First-principles data

Task: estimate the HSE06@PBE result for trigonal Na$_2$SeO$_3$ (P321).
Answer: calculated min. direct gap 5.705 eV

Task: estimate the DFT-PBE result for a two-dimensional crystal of BiSbTe$_3$ (+2% in-plane biaxial strain).
Answer: calculated min. direct gap 1.013 eV

Q: What does rev-vdW-DF2 give for tetragonal Zn$_4$GeSiO$_8$ (I$\bar{4}$)?
A: The calculated min. direct gap is 2.487 eV.

Task: estimate the GW (G0W0@LDA) result for tetragonal HfTiO$_4$ (P$\bar{4}$m2).
Answer: calculated min. direct gap 3.974 eV

Q: What does DFT-HSE06 give for tetragonal YScN$_2$ (P4/mmm) (uniaxially strained by +1% along [110])?
A: The calculated min. direct gap is 0.947 eV.

Q: What does GW (G0W0@PBEsol) give for Li2SrSnS4 (I-42m) (at 3 GPa)?
A: The calculated min. direct gap is 3.927 eV.
As measured, Li2SrSnS4 (tetragonal, I-42m) at ambient pressure has a band gap of 3.1 eV.

Q: What does DFT-PBEsol give for trigonal ZrSiC$_2$ (P3m1) (-0.8% (0001) biaxial strain)?
A: The calculated min. direct gap is 0.911 eV.

Task: estimate the DFT-PBEsol result for a two-dimensional crystal of GeSe (+3% in-plane biaxial strain).
Answer: calculated min. direct gap 1.132 eV

Q: What does DFT-HSE06 give for a two-dimensional crystal of MoSe$_2$?
A: The calculated min. direct gap is 2.159 eV.

Q: What does GW (G0W0@PBE) give for orthorhombic Mg$_2$ZnO$_3$ (Immm) (-2.4% (010) biaxial strain)?
A: The calculated min. direct gap is 5.814 eV.

Q: What does HSE06@PBE give for trigonal GaYAs$_2$ (P3m1)?
A: The calculated min. direct gap is 0.818 eV.

Q: What does HSE06@PBE give for rhombohedral InAl$_3$O$_6$ (R$\bar{3}$)?
A: The calculated min. direct gap is 5.524 eV.

Q: What does WC give for tetragonal Sc$_2$O$_2$Se (I4/mmm)?
A: The calculated min. direct gap is 2.024 eV.

Task: estimate the PBE0@PBE result for orthorhombic HfZr$_2$GeO$_8$ (Amm2) (at 6 GPa).
Answer: calculated min. direct gap 5.151 eV

Task: estimate the HSE06@PBE result for rhombohedral Hf$_3$SSe$_5$ (R3) (+1% equibiaxial strain in (0001), other strain components zero).
Answer: calculated min. direct gap 2.162 eV

Q: What does DFT-r2SCAN give for cubic Ba$_2$HfZrO$_6$ (Fm$\bar{3}$m) (+1% (001) biaxial strain)?
A: The calculated min. direct gap is 3.803 eV.

Q: What does DFT-PBE give for Ge2Si3O10 (C2) (-0.5% biaxial strain in the (001) plane)?
A: The calculated min. direct gap is 4.472 eV.

Q: What does HSE06@PBE give for AgO4I (I-42m) (+1.6% biaxial strain in the (001) plane)?
A: The calculated min. direct gap is 2.448 eV.

Q: What does DFT (LDA) give for γ-Ge$_3$N$_4$?
A: The calculated min. direct gap is 2.150 eV.

Task: estimate the PBE0@PBE result for a two-dimensional crystal of InGaS$_2$ (uniaxial strain of +1% parallel to the shortest primitive vector, no Poisson relaxation).
Answer: calculated min. direct gap 3.382 eV

Task: estimate the DFT-PBEsol result for Ca2Nb2O7 (Fd-3m) (-0.5% biaxial strain in the (110) plane).
Answer: calculated min. direct gap 1.699 eV

Q: What does revTPSS give for gamma-P$_3$N$_5$?
A: The calculated min. direct gap is 3.414 eV.

Q: What does GLLB-SC give for vacancy-ordered double perovskite Rb$_2$SnBr$_6$ (Fm$\bar{3}$m) (-0.5% (110) biaxial strain)?
A: The calculated min. direct gap is 2.824 eV.

Q: What does GW (G0W0@PBE) give for trigonal Sn$_2$S$_3$Se (P3m1) (+3% (11$\bar{2}$0) biaxial strain)?
A: The calculated min. direct gap is 1.702 eV.